| compound | symmetry | method | mean first-shell distance at the Gd site [Å] |
|---|---|---|---|
| gadolinium palladium oxide (Gd4PdO7) | C2/m, no. 12 | DFT-PBEsol | 2.444 |